First-principles data

We ran r²SCAN+rVV10 on a freestanding (-111)-oriented monoclinic HfO<sub>2</sub> (P21/c) thin film with a thickness of 2 cation layers (clean slab) (remark: not checked against measurements) and found that its surface stress component parallel to the 6.69 Å lattice vector (positive = tensile) is 3.86 N/m, its transverse surface stress (90° to the 6.69 Å cell axis, tensile > 0) is 2.61 N/m and its abs. shear surface stress (along the 6.69 Å cell axis) is 0.05 N/m.